Computed values

With PW91, we obtain for Pb2HfTiO6 [I4mm] (remark: doubtful: it includes the strain energy of another functional's geometry) an energy of mixing from PbTiO3 and PbHfO3 in the P4mm structure of 14.84 meV/atom.